Computed values

hexagonal Hf₃Zr₃PdSb₂ in P6̄2m, hexagonal, +4.5% (0001) biaxial strain by OFR2 => volume per atom 22.2 Å3/atom
trigonal InSeBr in P3m1, trigonal by vdW-DF3-opt2 => volume per atom 28.2 Å3/atom
MgCuNiIn in F-43m by DFT-r2SCAN => volume per atom 14.9 Å3/atom
trigonal Mg₅HgS₄Te₂ in P3m1, trigonal by DFT-HSE06 => volume per atom 26.5 Å3/atom